DFT results

monoclinic KCuInCl6 in C2 was studied in DFT-HSE06, where its theoretical VBM–CBM gap equals 2.93 eV. Within DFT-r2SCAN, tetragonal Zr2VZnN in P4/mmm is found to have an ωp of 1.30 eV, a Fermi velocity vF (rms) of 2.65 ×10⁵ m/s, a ρλ of 83.8 ×10⁻¹⁶ Ω m², a lowest plasma frequency ωp of 1.21 eV, a maximum plasma frequency of 1.45 eV and a resistivity × MFP along the best axis of 62.3 ×10⁻¹⁶ Ω m². orthorhombic AgInF4 in Cmmm was studied in DFT-r2SCAN, where its energy above the convex hull equals 60 meV per atom, its cohesive energy equals 3.68 eV/atom and its density ρ equals 5.14 g/cm^3. tetragonal Sr2MgPd3Zn4 in P-4m2 was studied in DFT-r2SCAN, where its electric field gradient Vzz at Sr equals 2.53 ×10²¹ V/m², its ηQ(Sr) equals 0.21, its magnitude of the Sr quadrupole coupling constant equals 18.6 MHz, its highest NQR transition frequency for Sr equals 3.09 MHz, its electric field gradient Vzz at Mg equals 0.23 ×10²¹ V/m² and its ηQ(Mg) equals 0.00. Within r2SCAN+rVV10, triclinic TcHICl6 in P1 is found to have a minimum hydrogen–chlorine bond distance d_min of 1.40 Å, a minimum technetium–chlorine bond distance d_min of 2.26 Å and a minimum iodine–chlorine bond distance d_min of 2.56 Å. trigonal Ca3ZnGe5O14 in P321 was studied in DFT-r2SCAN, where its bulk modulus divided by modulus of rigidity equals 2.84, its longitudinal elastic wave velocity (vl) equals 5.79 km s⁻¹, its transverse speed of sound equals 2.84 km s⁻¹, its average acoustic velocity equals 3.19 km s⁻¹, its Debye temperature equals 411 K and its κL,min equals 1.2 W/(m K). triclinic Zr6PtO in P-1 was studied in DFT-r2SCAN, where its V/N equals 19.4 Å³/atom. trigonal RbUV2O8 in P-3m1 was studied in r2SCAN+U, where its site-projected magnetic moment of U equals 0.89 μB. orthorhombic Pd2AgAs in Cmcm was studied in DFT-r2SCAN, where its formation enthalpy equals -0.24 eV/atom. monoclinic MnZr4Se8 in C2/m was studied in DFT-r2SCAN, where its formation enthalpy equals -1.49 eV/atom. Within DFT-r2SCAN, Ca2Rh4InSb3 in P-4m2 (remark: metallic, and in good metals electrons carry most of the heat) is found to have a bulk modulus divided by modulus of rigidity of 3.51, a longitudinal elastic wave velocity (vl) of 4.43 km s⁻¹, a transverse speed of sound of 2.01 km s⁻¹, an average acoustic velocity of 2.27 km s⁻¹, a Debye temperature of 245 K and a κL,min of 0.62 W/(m K). Within DFT-HSE06, orthorhombic Cs2P3 in Fmmm is found to have a theoretical VBM–CBM gap of 1.37 eV. orthorhombic Sr2Zn5Al in Cmcm was studied in DFT-r2SCAN, where its strontium 4d density of states at the Fermi energy per eV per strontium atom equals 0.88, its zinc 3d density of states at the Fermi energy per eV per zinc atom equals 0.008 and its aluminum 3p density of states at the Fermi energy per eV per aluminum atom equals 0.81. Within r2SCAN+rVV10, γ-diindium triselenide is found to have a C11 of 48.8 GPa, a C12 of 23.0 GPa, a C13 of 16.8 GPa, a C33 of 41.6 GPa and a C44 of 14.4 GPa. tetragonal Ru2HfAl in P4/mmm was studied in DFT-r2SCAN, where its C11 equals 334 GPa, its C12 equals 172 GPa, its C13 equals 134 GPa, its C33 equals 371 GPa, its C44 equals 95.4 GPa and its C66 equals 124 GPa. Ca8Rh3Au2 in Cmmm was studied in DFT-r2SCAN, where its DOS at the Fermi level equals 0.31 per eV per atom.